Computed values

* NiCdSb4 (space group P21/c), (001) surface, 9.9 Å film: DFT (PBE) E_surf 0.27 J m⁻²